Simulation summary

Compound, Case, Functional, Remark, Result
amorphous SiO₂ with 4.1 OH/nm², "reaction O-H* + Hf(NMe2)4 → O-Hf(NMe2)3* + HNMe2 (Hf(NMe2)4 = tetrakis(dimethylamido)hafnium) at a full inhibitor layer of (dimethylamino)dimethyl(octyl)silane (bound by SiMe2(nOct)(NMe2) + H* → SiC10H23* + C2H7N; 2.8 per nm²), surface cell area 1.45 nm²", HSE06-D3(BJ)//r2SCAN+rVV10, not checked against measurements; one patch of a glass that a learned potential made; the slab has a lower form, reaction energy (from the separated reactants to the adsorbed products) 1.98 eV
bare TiN(100), "reaction [C2H5O]* + Mo(cht)(CO)3 → [C2H5O]Mo(cht)(CO)2* + CO (Mo(cht)(CO)3 = tricarbonyl(cycloheptatriene)molybdenum) at a full inhibitor layer of ethanol (bound by EtOH → C2H5O* + ½ H2; 6.7 per nm²), less one molecule per cell,, 1.78 nm² cell, gas at 10 Pa", transition-state theory on optB88-vdW//r2SCAN+rVV10, not checked against measurements; a spectator ligand has slipped on or left its metal; its electronic state is in doubt; no saddle was found; the products lie above the transition state; with estimated vibrations, "log10 of the net rate per site in s⁻¹, ignoring competing reactions (150 °C) -19.5; log10 of the net rate per site in s⁻¹, ignoring competing reactions (250 °C) -15.7; log10 of the net rate per site in s⁻¹, ignoring competing reactions (350 °C) -13.1"
bare Ru(0001), "TaCl5 adsorbed on a full inhibitor layer of (dimethylamino)trimethylsilane (bound by SiMe3(NMe2) → SiC5H14N* + ½ H2; 1.9 per nm²), less one molecule per cell,, 1.57 nm² cell", r2SCAN+rVV10, not checked against measurements, molecular adsorption energy (negative if bound) -4.31 eV
clean Cu(111), "reaction Hf(MeCp)2Me2 → Hf(MeCp)2Me* + Me* (Hf(MeCp)2Me2 = dimethylbis(methylcyclopentadienyl)hafnium) at a full inhibitor layer of butanethiol (bound by BuSH → C4H9S* + ½ H2; 6.1 per nm²), less one molecule per cell,, A = 1.48 nm², P = 10 Pa", transition-state theory on rev-vdW-DF2//r2SCAN+rVV10, "not checked against measurements; a higher saddle may lie on the way; a product has no bond to the surface, and might desorb; a surface atom is drawn up, over an unknown barrier; from a constrained structure, not a true saddle; its electronic state is in doubt; the inhibitors move aside, over an unknown barrier; the product can fall back, so it assumes a further step that takes 1 s; with estimated vibrations", "log10 of the net rate per site in s⁻¹, ignoring competing reactions (150 °C) -35.0; log10 of the net rate per site in s⁻¹, ignoring competing reactions (250 °C) -29.7; log10 of the net rate per site in s⁻¹, ignoring competing reactions (350 °C) -27.1"
amorphous HfO₂ with 6.7 OH/nm², "reaction O-[C5H13O2Si]* + Hf(NEtMe)4 → O-Hf(NEtMe)3* + [C5H13O2Si]NEtMe* (Hf(NEtMe)4 = tetrakis(ethylmethylamido)hafnium) at a full inhibitor layer of trimethoxy(propyl)silane (bound by Si(nPr)(OMe)3 + H* → SiC5H13O2* + CH4O; 2.5 per nm²), less one molecule per cell,, A = 1.19 nm², P = 10 Pa", transition-state theory on rev-vdW-DF2//r2SCAN+rVV10, "not checked against measurements; a by-product's leaving isn't counted; an unconfirmed saddle; crowded by its periodic images; one patch of a glass that a learned potential made; other bonds change too; the product can fall back, so it assumes a further step that takes 1 s; with estimated vibrations", "log10 of the net rate per site in s⁻¹, ignoring competing reactions (150 °C) -20.3; log10 of the net rate per site in s⁻¹, ignoring competing reactions (250 °C) -19.8; log10 of the net rate per site in s⁻¹, ignoring competing reactions (350 °C) -19.5"
clean W(110), "reaction [C5H7O2]* + WF6 → F* + [C5H7O2]WF5* at a full inhibitor layer of acetylacetone (enol) (bound by Hacac → C5H7O2* + ½ H2; 2.7 per nm²), A = 1.48 nm², P = 10 Pa", transition-state theory on optB88-vdW//r2SCAN+rVV10, "not checked against measurements; the adsorbed precursor is ionized, so this holds only at about one per cell; with estimated vibrations", "Arrhenius activation energy of the reaction from the adsorbed state (400 °C) 1.58 eV; log10 of the rate constant of the reaction from the adsorbed state in s⁻¹ (400 °C) -0.8; log10 of the forward rate per site in s⁻¹, ignoring the reverse reaction (400 °C) -7.1"
clean Mo(110), "reaction MoF6 → MoF4* + F* + F* at a full inhibitor layer of trimethoxy(propyl)silane (bound by Si(nPr)(OMe)3 → SiC5H13O2* + CH2O* + ½ H2; 2.0 per nm²), less one molecule per cell,, surface cell area 1.54 nm²", r2SCAN+rVV10, not checked against measurements, reaction energy (from the separated reactants to the adsorbed products) -5.10 eV
"Si-H/NH-terminated β-Si₃N₄(0001) (6.0 and 6.0 nm⁻², respectively)", "reaction Si-H* + HfCp(NMe2)3 → Si-NMe2* + HfH(C5H5)(NMe2)2 (HfCp(NMe2)3 = (cyclopentadienyl)tris(dimethylamido)hafnium), A = 1.50 nm², P = 10 Pa", transition-state theory on optB88-vdW//r2SCAN+rVV10, r2SCAN+rVV10 missed its lab check on sticking probabilities; with estimated vibrations, log10 of the rate constant of the reaction from the adsorbed state in s⁻¹ (250 °C) -8.0